Calculated properties

Task: estimate the binary-encounter-Bethe (BEB) theory on Hartree-Fock orbitals with an ωB97M-V threshold result for gaseous Ge(hmds) (name: (bis(trimethylsilyl)amido)germanium) (remark: not checked against measurements).
Answer: total cross section for ionization by electron impact at 50 eV 28.0 Å², total cross section for ionization by electron impact at 70 eV 29.1 Å², total cross section for ionization by electron impact at 100 eV 27.8 Å², total cross section for ionization by electron impact at 200 eV 21.5 Å², total cross section for ionization by electron impact at 500 eV 12.3 Å² and total cross section for ionization by electron impact at 1000 eV 7.38 Å²

Q: What does binary-encounter-Bethe (BEB) theory on Hartree-Fock orbitals with an ωB97M-V threshold give for gaseous Ga(acac)2 (name: bis(acetylacetonato)gallium) (remark: not checked against measurements)?
A: The total cross section for ionization by electron impact at 50 eV is 27.4 Å², the total cross section for ionization by electron impact at 70 eV is 29.9 Å², the total cross section for ionization by electron impact at 100 eV is 29.9 Å², the total cross section for ionization by electron impact at 200 eV is 24.7 Å², the total cross section for ionization by electron impact at 500 eV is 15.1 Å² and the total cross section for ionization by electron impact at 1000 eV is 9.34 Å².

Task: estimate the binary-encounter-Bethe (BEB) theory on Hartree-Fock orbitals with an ωB97M-V threshold result for gaseous Ir(C5Me5)(cod) (name: (1,5-cyclooctadiene)(pentamethylcyclopentadienyl)iridium) (remark: not checked against measurements; Hartree-Fock's electronic state may differ from DFT's).
Answer: total cross section for ionization by electron impact at 50 eV 46.6 Å², total cross section for ionization by electron impact at 70 eV 49.3 Å², total cross section for ionization by electron impact at 100 eV 48.0 Å², total cross section for ionization by electron impact at 200 eV 38.1 Å², total cross section for ionization by electron impact at 500 eV 22.3 Å² and total cross section for ionization by electron impact at 1000 eV 13.5 Å²

Q: What does binary-encounter-Bethe (BEB) theory on Hartree-Fock orbitals with an ωB97M-V threshold give for gaseous Pt(cod) (name: (1,5-cyclooctadiene)platinum) (remark: not checked against measurements; Hartree-Fock's electronic state may differ from DFT's)?
A: The total cross section for ionization by electron impact at 50 eV is 25.7 Å², the total cross section for ionization by electron impact at 70 eV is 27.0 Å², the total cross section for ionization by electron impact at 100 eV is 26.2 Å², the total cross section for ionization by electron impact at 200 eV is 20.8 Å², the total cross section for ionization by electron impact at 500 eV is 12.2 Å² and the total cross section for ionization by electron impact at 1000 eV is 7.40 Å².

Task: estimate the binary-encounter-Bethe (BEB) theory on Hartree-Fock orbitals with an ωB97M-V threshold result for gaseous Nb(NMe2)5 (name: pentakis(dimethylamido)niobium) (remark: not checked against measurements; Hartree-Fock's electronic state may differ from DFT's).
Answer: total cross section for ionization by electron impact at 50 eV 41.4 Å², total cross section for ionization by electron impact at 70 eV 44.1 Å², total cross section for ionization by electron impact at 100 eV 43.2 Å², total cross section for ionization by electron impact at 200 eV 34.4 Å², total cross section for ionization by electron impact at 500 eV 20.3 Å² and total cross section for ionization by electron impact at 1000 eV 12.3 Å²

Q: What does binary-encounter-Bethe (BEB) theory on Hartree-Fock orbitals with an ωB97M-V threshold give for gaseous GaMe(OEt) (name: ethoxo(methyl)gallium) (remark: not checked against measurements)?
A: The total cross section for ionization by electron impact at 50 eV is 12.0 Å², the total cross section for ionization by electron impact at 70 eV is 12.9 Å², the total cross section for ionization by electron impact at 100 eV is 12.7 Å², the total cross section for ionization by electron impact at 200 eV is 10.3 Å², the total cross section for ionization by electron impact at 500 eV is 6.31 Å² and the total cross section for ionization by electron impact at 1000 eV is 3.93 Å².

Task: estimate the binary-encounter-Bethe (BEB) theory on Hartree-Fock orbitals with an ωB97M-V threshold result for gaseous CuCp(PMe3) (name: (cyclopentadienyl)(trimethylphosphine)copper) (remark: not checked against measurements; Hartree-Fock's electronic state may differ from DFT's).
Answer: total cross section for ionization by electron impact at 50 eV 22.8 Å², total cross section for ionization by electron impact at 70 eV 24.7 Å², total cross section for ionization by electron impact at 100 eV 24.6 Å², total cross section for ionization by electron impact at 200 eV 20.4 Å², total cross section for ionization by electron impact at 500 eV 12.6 Å² and total cross section for ionization by electron impact at 1000 eV 7.81 Å²

Q: What does binary-encounter-Bethe (BEB) theory on Hartree-Fock orbitals with an ωB97M-V threshold give for gaseous Ru(CO)3(OH2) (name: aquatricarbonylruthenium) (remark: not checked against measurements; Hartree-Fock's electronic state may differ from DFT's)?
A: The total cross section for ionization by electron impact at 50 eV is 14.7 Å², the total cross section for ionization by electron impact at 70 eV is 16.1 Å², the total cross section for ionization by electron impact at 100 eV is 16.2 Å², the total cross section for ionization by electron impact at 200 eV is 13.7 Å², the total cross section for ionization by electron impact at 500 eV is 8.50 Å² and the total cross section for ionization by electron impact at 1000 eV is 5.27 Å².

Q: What does binary-encounter-Bethe (BEB) theory on Hartree-Fock orbitals with an ωB97M-V threshold give for gaseous Ni(C2H4)(CO) (name: carbonyl(ethylene)nickel) (remark: not checked against measurements; its ionization threshold is unsure; Hartree-Fock's electronic state may differ from DFT's)?
A: The total cross section for ionization by electron impact at 50 eV is 9.49 Å², the total cross section for ionization by electron impact at 70 eV is 10.6 Å², the total cross section for ionization by electron impact at 100 eV is 11.0 Å², the total cross section for ionization by electron impact at 200 eV is 9.73 Å², the total cross section for ionization by electron impact at 500 eV is 6.39 Å² and the total cross section for ionization by electron impact at 1000 eV is 4.08 Å².

Q: What does binary-encounter-Bethe (BEB) theory on Hartree-Fock orbitals with an ωB97M-V threshold give for gaseous CuCp(C2Me2) (name: (2-butyne)(cyclopentadienyl)copper) (remark: not checked against measurements; Hartree-Fock's electronic state may differ from DFT's)?
A: The total cross section for ionization by electron impact at 50 eV is 20.3 Å², the total cross section for ionization by electron impact at 70 eV is 22.1 Å², the total cross section for ionization by electron impact at 100 eV is 22.1 Å², the total cross section for ionization by electron impact at 200 eV is 18.5 Å², the total cross section for ionization by electron impact at 500 eV is 11.6 Å² and the total cross section for ionization by electron impact at 1000 eV is 7.20 Å².

Q: What does binary-encounter-Bethe (BEB) theory on Hartree-Fock orbitals with an ωB97M-V threshold give for gaseous TaCl3I (name: trichloroiodotantalum) (remark: not checked against measurements; Hartree-Fock's electronic state may differ from DFT's)?
A: The total cross section for ionization by electron impact at 50 eV is 17.1 Å², the total cross section for ionization by electron impact at 70 eV is 17.6 Å², the total cross section for ionization by electron impact at 100 eV is 16.8 Å², the total cross section for ionization by electron impact at 200 eV is 12.9 Å², the total cross section for ionization by electron impact at 500 eV is 7.36 Å² and the total cross section for ionization by electron impact at 1000 eV is 4.41 Å².

Q: What does binary-encounter-Bethe (BEB) theory on Hartree-Fock orbitals with an ωB97M-V threshold give for gaseous HfI (name: hafnium monoiodide) (remark: not checked against measurements; its ionization threshold is unsure; Hartree-Fock's electronic state may differ from DFT's)?
A: The total cross section for ionization by electron impact at 50 eV is 11.3 Å², the total cross section for ionization by electron impact at 70 eV is 10.9 Å², the total cross section for ionization by electron impact at 100 eV is 9.85 Å², the total cross section for ionization by electron impact at 200 eV is 7.10 Å², the total cross section for ionization by electron impact at 500 eV is 3.90 Å² and the total cross section for ionization by electron impact at 1000 eV is 2.31 Å².

Task: estimate the binary-encounter-Bethe (BEB) theory on Hartree-Fock orbitals with an ωB97M-V threshold result for gaseous Zr(NEtMe)4 (name: tetrakis(ethylmethylamido)zirconium (TEMAZ)) (remark: not checked against measurements; Hartree-Fock's electronic state may differ from DFT's).
Answer: total cross section for ionization by electron impact at 50 eV 43.1 Å², total cross section for ionization by electron impact at 70 eV 46.0 Å², total cross section for ionization by electron impact at 100 eV 45.0 Å², total cross section for ionization by electron impact at 200 eV 35.8 Å², total cross section for ionization by electron impact at 500 eV 21.0 Å² and total cross section for ionization by electron impact at 1000 eV 12.8 Å²

Q: What does binary-encounter-Bethe (BEB) theory on Hartree-Fock orbitals with an ωB97M-V threshold give for gaseous GeH2(SMe2) (name: (dimethyl sulfide)dihydridogermanium) (remark: not checked against measurements)?
A: The total cross section for ionization by electron impact at 50 eV is 13.9 Å², the total cross section for ionization by electron impact at 70 eV is 14.1 Å², the total cross section for ionization by electron impact at 100 eV is 13.2 Å², the total cross section for ionization by electron impact at 200 eV is 9.93 Å², the total cross section for ionization by electron impact at 500 eV is 5.58 Å² and the total cross section for ionization by electron impact at 1000 eV is 3.33 Å².

Q: What does binary-encounter-Bethe (BEB) theory on Hartree-Fock orbitals with an ωB97M-V threshold give for gaseous FeCpCl(CO) (name: carbonylchloro(cyclopentadienyl)iron) (remark: not checked against measurements; Hartree-Fock's electronic state may differ from DFT's; a ground state's spin is unsure)?
A: The total cross section for ionization by electron impact at 50 eV is 16.9 Å², the total cross section for ionization by electron impact at 70 eV is 18.3 Å², the total cross section for ionization by electron impact at 100 eV is 18.3 Å², the total cross section for ionization by electron impact at 200 eV is 15.1 Å², the total cross section for ionization by electron impact at 500 eV is 9.23 Å² and the total cross section for ionization by electron impact at 1000 eV is 5.70 Å².

Q: What does binary-encounter-Bethe (BEB) theory on Hartree-Fock orbitals with an ωB97M-V threshold give for gaseous Rh(NH2)2 (name: diamidorhodium) (remark: not checked against measurements; its ionization threshold is unsure; Hartree-Fock's electronic state may differ from DFT's)?
A: The total cross section for ionization by electron impact at 50 eV is 9.92 Å², the total cross section for ionization by electron impact at 70 eV is 10.6 Å², the total cross section for ionization by electron impact at 100 eV is 10.5 Å², the total cross section for ionization by electron impact at 200 eV is 8.65 Å², the total cross section for ionization by electron impact at 500 eV is 5.26 Å² and the total cross section for ionization by electron impact at 1000 eV is 3.23 Å².